Calculated properties

When the elementary step Nb(CH3)3Cl2* ⟶ Nb(CH3)2Cl2* + CH3* on NbSi2(10-12) (Si termination) precovered with 6.5 CH3/nm² (surface cell area 1.53 nm²) is calculated with RPBE//rev-vdW-DF2 (remark: the surface itself rearranges; the barrier may be far too high, as the path may not begin at the reactant's lowest pose; the saddle has no imaginary mode on a rigid slab; the layer rearranges into a higher form than its reference, and a lower one may exist; may include a further rebuilding of the surface; the reactant is unbound in this method, so this means little), the transition-state energy relative to the adsorbed reactant is 3.79 eV.
When CH3CH(CH3)OH(ads) → CH3CH(CH3)O(ads) + H(ads) on Ru(0001) with 1.3 nm⁻² of preadsorbed 2,3-dimethylbutadiene (1.59 nm² cell, dmbd: 2,3-dimethylbutadiene) is calculated with harmonic transition-state theory on RPBE//rev-vdW-DF2 (remark: may be too fast, as any rise to the separated fragments isn't counted; the reactant is unbound in this method, so this means little), the lg(k_fwd/s⁻¹) at 200 °C is 7.8, the lg(k_fwd/s⁻¹) at 300 °C is 8.7 and the lg(k_fwd/s⁻¹) at 400 °C is 9.4.
We ran PBEsol on r²SCAN geometries on one impact of a neutral 25 eV Ar atom on bare Si0.5Ge0.5(100), with buckled dimers (p(2×2)) (incident along the normal, on a line that passes 0.80 Å from Ge at the top and 1.81 Å from Ge 1.5 Å below the top, slab at 0 K) (remark: not checked against measurements; one trajectory, not a mean) and found that its ΔE from the pre-impact slab and free projectile to the relaxed slab and everything that left it, at rest is 1.51 eV.
We ran LAK on r²SCAN geometries on the 24 In atoms in a-In-Ga-O (cation ratio In:Ga = 1:2) (quenched structure 6, no defects) (remark: such values missed their lab check, which had only other elements; a learned potential made the glass) and found that its overall mean magnitude of the ¹¹⁵In NMR quadrupolar coupling C_Q is 209 MHz, its mean absolute value of C_Q (e²qQ/h) for ¹¹⁵In in the 9 InO5 polyhedra is 253 MHz and its mean absolute value of C_Q (e²qQ/h) for ¹¹⁵In in the 14 InO6 polyhedra is 191 MHz.
We ran PBEsol ΔSCF on r²SCAN geometries on Au on Ge's site in rutile GeO2 (P42/mnm) (charge +1, atom: Ge with 6 O at 1.85 to 1.90 Å, 3.5 Å from the defect) (remark: such values missed their lab check) and found that its Ge 2p core-level shift relative to the perfect crystal is 0.29 eV.
We ran LAK on r²SCAN geometries on an O atom (bonded to 2 In, 1 Ga and 1 Zn; 2.74 Å from the defect) at an O vacancy (charge +2; the missing O was bonded to 1 In and 1 Ga; nearest metals In at 2.3 Å, Zn at 2.9 Å, Ga at 3.1 Å, In at 3.2 Å and In at 3.3 Å) in amorphous InGaZnO4 generated with a cooling rate of 3 K/ps (remark: such values missed their lab check; a learned potential made the glass; includes a lasting rearrangement of the glass) and found that its ¹⁷O NMR quadrupolar coupling parameter C_Q is -1.97 MHz.
When the reaction AsH2C(CH3)3(g) + Cl* → AsHC(CH3)3* + HCl(g) (exchange with a surface group; the molecule's H atom bonds to the surface group's Cl atom, and the rest of the molecule stays on the surface) at a surface Ga atom on otherwise adsorbate-free GaAs(110) surface (As-H at a neighbouring site, 1.35 nm² periodic surface cell) is calculated with rev-vdW-DF2//r²SCAN+rVV10 (remark: not checked against measurements; no saddle was found), the ΔE‡ (from the adsorbed state) is 1.59 eV.
We ran collision-limit rate theory on r²SCAN-D4//ωB97X-D3(BJ) on the gas-phase ligand exchange ScHBr2 + BH3 → ScH2Br + BH2Br (remark: not checked against measurements; no saddle was found, and the real rate may be far lower; the pair may be trapped as a complex) and found that its upper limit to log₁₀ k at 100 °C (high-pressure limit, k in cm³ molecule⁻¹ s⁻¹) is -28.7, its upper limit to log₁₀ k at 200 °C (high-pressure limit, k in cm³ molecule⁻¹ s⁻¹) is -24.4, its upper limit to log₁₀ k at 300 °C (high-pressure limit, k in cm³ molecule⁻¹ s⁻¹) is -21.6 and its upper limit to log₁₀ k at 400 °C (high-pressure limit, k in cm³ molecule⁻¹ s⁻¹) is -19.6.
When OH adsorbate on GaN(0001) with H atop three out of four surface Ga atoms (molecularly adsorbed at 0.95 per nm²) is calculated with r²SCAN+rVV10 (remark: not checked against measurements; a self-trapped state could be lower; the gap nearly closes, so it's sensitive to the cell and method; the slab has an unscreened polarization field; at best metastable, as a reacted form is lower in r2SCAN+rVV10; a bond of the surface opens), the adsorption energy E_ads (negative = exothermic) is -1.95 eV.
We ran r²SCAN+rVV10 on the reaction WF6 → WF5* + F* (dissociative adsorption) on clean Au(111) (1.16 nm² surface cell) (remark: this method missed its lab check on barriers; a structure isn't fully relaxed) and found that its reverse activation energy is 0.06 eV.
When the band of the symmetric Sn-H stretch of SnH2 bonded to Ge (one mode per cell) at the reacting site after the step SnH4(g) → SnH3* + H* (at neighbouring atoms of two dimers in one row (bare Si and bare Ge)) on bare Si(001)-2×1 (cell area 2.4 nm²) is calculated with rev-vdW-DF2 (remark: the product may have lower forms), the mean bond distance of the stretching bonds is 1.736 Å.
We ran LAK with a full core hole on r²SCAN geometries on an O atom (neighbours Zn at 1.89 Å (which has 4 O), Zn at 1.92 Å (4 O), Zn at 2.00 Å (4 O), Zn at 2.13 Å (3 O); 3.31 Å from the defect) at an O vacancy (charge 0; the missing O was bonded to 1 Ga and 2 Zn; nearest metals Zn at 1.6 Å, Zn at 1.6 Å, Ga at 1.6 Å, Zn at 3.3 Å and Zn at 3.4 Å) in a-Ga-Zn-O (cation ratio Ga:Zn = 1:2) (broadening of 1 eV, energy axis shifted so the ZnO peak matches experiment) (remark: not checked against measurements; a learned potential made the glass) and found that its σ_peak (O K-edge absorption, 1st of 3 peaks) is 0.85 Mb, its oxygen K-edge photoabsorption cross section at peak 2 of 3 is 0.61 Mb and its photoabsorption cross-section σ at the 3rd of 3 O K-edge peaks is 0.42 Mb.
When Ag on Si's site in beta-Si3N4 (P63/m) (charge 0, spin 3/2, about Cs symmetry, nucleus: Si with 4 N at 1.67 to 1.75 Å, 3.61 Å from the atom with the most spin, mean of 2 alike) is calculated with DD-PBE0 on HSE06 geometries (remark: the isotropic part lacks core polarization), the ²⁹Si isotropic hyperfine coupling constant is 3.76 MHz and the b(²⁹Si) (A∥ = a + 2b) is 0.22 MHz.
When a single Al adatom at a type-A step edge (square microfacet) of Re(0001) is calculated with PBEsol (remark: the same calculation in r2SCAN+rVV10 missed its lab check on barriers), the terrace migration energy for hopping, upper terrace is 0.118 eV, the diffusion barrier for hopping along the lower step edge is 0.604 eV, the barrier for adatom descent by rolling over the step edge, from the upper-edge site is 0.387 eV, the ESB for a descending hop (descent transition state relative to terrace transition state) is 0.293 eV, the E_a for step descent by exchange (initial state at the upper step edge) is 0.574 eV and the additional step-edge barrier for exchange descent, taken as descent saddle energy minus terrace saddle energy is 0.480 eV.
When Ni on Al's site in wurtzite AlN (P63mc) (charge -1, spin 1, about Cs symmetry, nucleus: N with 3 Al at 1.85 Å and 1 Ni at 2.03 Å, 2.03 Å from the atom with the most spin) is calculated with r²SCAN on HSE06 geometries, the ¹⁴N NQCC is 0.82 MHz and the net spin within the atom's Voronoi cell is 0.085 electrons.
We ran r²SCAN on Cu substituting for W at the coincidence interface of tetragonal WSi2(110) with N-terminated TiN(111) (one solute atom per 0.71 nm², matched at 4:9 surface cells, rotated by 0.2°, TiN strained by 1.2% and 0.4%) (remark: this method missed its lab check; an idealized interface, with no sites tried inside the TiN; the fracture surfaces are metastable) and found that its Rice-Wang change in work of separation per solute atom, solute on the TiN fracture surface (negative if embrittling) is -1.02 eV and its ΔW_sep/A, solute on the TiN fracture surface is -0.23 J m⁻².
When Ga on Al's site next to Si on Al's site in θ-Al2O3 (C2/m) (charge -1, C1 symmetry) is calculated with PBEsol at r²SCAN's lattice, the d_min(Si–O) at the defect is 1.659 Å.
We ran r²SCAN ΔSCF on r²SCAN+rVV10 geometries on a C atom (bonded to 2 H and 2 C; one of 2 alike) of intact adsorbed BuOH on hydroxylated anatase TiO2(001) surface (4.7 terminal OH/nm²) (at a coverage of 0.78/nm²) (remark: the real surface's full reconstruction is left out) and found that its C 1s binding energy (referenced to the vacuum level of the adsorbate-free surface, calibrated to one measured line) is 290.33 eV.
We ran HSE06 on V_O near the Al2O3/In0.5Ga0.5As(110) interface (0.8 Å into the amorphous Al2O3 from interface 2, the lower (110) face of In0.5Ga0.5As against Al2O3, at a site bonded to 2 Al + 1 Ga) (remark: one site in one model; one charge is only metastable; includes a wider rearrangement of the stack; this method missed its lab check; includes rebonding) and found that its mass-weighted atomic displacement on charge capture or emission, ΔQ (0/-1) is 4.8 amu^½ Å.
When the reaction Si-F + H2S → Si-SH + HF of one molecule with one Si-F bond in fluorosilicate glass (SiOF) with 7% F (modelled as Si36F8O68) (at one 1.58 Å bond picked as typical, with the attacked Si bonded to F at 1.58, O at 1.61, O at 1.61 and O at 1.61 Å, and the leaving F to 1 Si, at the transition state) is calculated with r²SCAN+rVV10 (remark: the glass is a bond-switching model), the partial-Hessian imaginary frequency (remaining host atoms fixed) is 660 cm-1, the distance between the attacked Si and the leaving F is 1.99 Å, the separation between the Si under attack and the incoming molecule's S is 2.23 Å, the distance of the transferred hydrogen atom from the molecule's sulfur atom is 1.50 Å and the interatomic distance between the departing F and the migrating H is 1.31 Å.
When a Ga atom (bonded to 4 O; 2.46 Å from the defect) at an O vacancy holding two H (charge +2; as one H on metal and a hydroxyl; the missing O was bonded to 2 Ga and 1 Zn; nearest metals Ga at 1.6 Å, Zn at 2.7 Å, Ga at 2.8 Å, Ga at 2.8 Å and Ga at 3.1 Å) in amorphous In-Ga-Zn oxide (In:Ga:Zn = 1:2:1) is calculated with r²SCAN (remark: not checked against measurements; a learned potential made the glass; without the cell's charged background, about 0.2 eV higher per unit of positive charge; with the core hole its sign may differ), the initial-state Ga 1s core-level binding energy shift relative to the Ga average in the defect-free film is 0.30 eV and the initial-state Ga 1s core-level shift (CLS) from the same atom's binding energy in the pristine structure is 0.91 eV.
We ran rev-vdW-DF2 on the reaction HCN* → CH* + N* on Si-terminated tetragonal WSi2(112) precovered with 14.5 Si per nm² (1.24 nm² cell) (remark: the surface itself rearranges; the search may have missed a lower arrangement of the layer) and found that its carbon-nitrogen distance in the activated complex (bond being broken) is 2.08 Å, its TS imaginary mode frequency with a frozen slab (absolute value) is 310 cm-1, its transition-state net Bader charge of the adsorbate is -3.11 e and its ZPE difference between transition state and initial state is -0.07 eV.
We ran r²SCAN+rVV10 on a C atom (bonded to H and 2 C, and to 2 Mo of the surface; one of 3 alike) of intact adsorbed MgCp2 on clean Mo(110) surface (at a coverage of 0.89/nm²) (remark: partly dissociated, with a bond stretched by over 18%) and found that its r(C-H) is 1.09 Å, its shortest C–C bond is 1.48 Å, its largest bond length d(C–C) is 1.50 Å, its closest C–Mo contact distance to the surface is 2.30 Å, its maximum C–Mo bond distance to the substrate is 2.56 Å and its z − z(top heavy atom of the adsorbate-free surface) is 2.1 Å.
We ran r²SCAN on HSE06 geometries on B on Si's site next to B on Si's site in 3C-SiC (F-43m) (3C polytype, charge -1, spin 1/2, about Cs symmetry, nucleus: B with 4 C at 1.67 to 1.79 Å, part of the defect, 1.67 Å from the atom with the most spin) (remark: in a test radical the isotropic part was over 25% off the all-electron value) and found that its isotropic ¹¹B hyperfine coupling constant is -23.0 MHz and its ¹¹B anisotropic hyperfine constant b (A∥ = a + 2b) is 1.41 MHz.